Computed values

monoclinic hafnium dioxide, Sr_Hf center, charge -1, spin 1/2, about C1 symmetry, nucleus: Hf with 7 O at 1.97 to 2.30 Å, 2.09 Å from the atom with the most spin | PBEsol on HSE06 geometries (remark: this charge is never the stable one) | Voronoi spin population of the atom -0.008 electrons
Cr(001)/P4mm-BaTiO3(001)/Cr(001) junction in short circuit, 17 cation planes thick, ending in BaO, bcc Cr strained to fit the film, started as one domain, polarity named as it started, at the interface that the polarization points toward | r2SCAN+rVV10 (remark: not checked against measurements; the film split into two opposed domains, so its polarization and field are only means) | number of contacts per unit area between film O and electrode Cr atoms 6.4 per nm² | shortest contact distance between film O and electrode Cr atoms 1.75 Å | average O–Cr contact length (O in the film, Cr in the electrode) 1.75 Å | number of contacts per unit area between film Ba and electrode Cr atoms 31.8 per nm² | shortest contact distance between film Ba and electrode Cr atoms 2.75 Å | average Ba–Cr contact length (Ba in the film, Cr in the electrode) 3.48 Å
cubic indium(III) phosphide (F-43m), Fe_In center, charge -1, spin 2, about D2d symmetry, nucleus: In with 4 P at 2.56 Å, 8.34 Å from the atom with the most spin, mean of 8 alike | r2SCAN on HSE06 geometries (remark: the isotropic part lacks core polarization; in a test radical the isotropic part was over 25% off the all-electron value) | A_iso(¹¹⁵In) 2.26 MHz | anisotropic ¹¹⁵In hyperfine interaction constant b (A∥ = a + 2b) 0.13 MHz
Ir–O bond cleavage in adsorbed IrO on Ir(100), leaving Ir* and O* | r2SCAN+rVV10//rev-vdW-DF2 (remark: the same calculation in rev-vdW-DF2 missed its lab check; a much lower path may exist) | activation barrier relative to the adsorbed reactant 1.69 eV
AlMe2(OiPr) adsorbed on bare β-Ga2O3(010), coverage 0.73 per nm², intact | r2SCAN+rVV10 (remark: the surface is metastable, as it has a lower form; at best metastable, as a reacted form is lower in r2SCAN+rVV10) | deformation energy of the surface 1.88 eV | ΔE_def of the adsorbate 3.52 eV | interaction energy between the distorted adsorbate and distorted surface -9.73 eV | nonlocal dispersion contribution to the adsorption energy -0.58 eV
vapor-phase conversion of GeH4 and BCl3 into GeH3Cl and BHCl2 by exchange of ligands | CCSD(T)//ωB97X-D3(BJ) (remark: not checked against measurements; its basis overbinds saddles with such heavy atoms, so the barrier is probably too low) | ΔH‡ (298 K, singlet path, vs. separated reactants) 111.9 kJ mol⁻¹
amorphous In-Ga-Zn oxide (In:Ga:Zn = 1:3:6), O atom (of those within 4 Å) whose 1s level changes most at an O vacancy (charge +2) | LAK with a full core hole on r2SCAN geometries (remark: such values missed their lab check; a learned potential made the glass; some sites aren't minima in HSE06; most sites include a lasting rearrangement of the glass) | O K-edge XANES onset energy shift with respect to the same atom in the defect-free host, 37-site average -0.17 eV | lowest value over 37 sites of the oxygen K-edge X-ray absorption onset shift, referenced to the same atom without the defect -1.20 eV | edge-onset shift ΔE in the O K-edge absorption spectrum versus the same atom in the defect-free host, highest of 37 sites 0.37 eV | standard deviation (1σ) of the O K-edge absorption onset shift over 37 sites 0.42 eV | site-averaged O K-edge onset shift ΔE_onset for O bonded to 2 Ga and 1 Zn (4 sites, relative to the same atom in the defect-free cell) -0.22 eV | site-averaged O K-edge onset shift ΔE_onset for O bonded to 2 Ga and 2 Zn (3 sites, relative to the same atom in the defect-free cell) 0.19 eV
titanium silicocarbide (P6_3/mmc), rhodium diffusion via vacancies, on Si's site, paired with a vacancy of Si | RPBE on r2SCAN geometries (remark: not checked against measurements; a lower path may be missing; activation energies built on it missed their lab check) | migration barrier within the (001) plane 0.75 eV | peak energy of the highest impurity–vacancy exchange step, measured from the most strongly bound impurity–vacancy pair 0.30 eV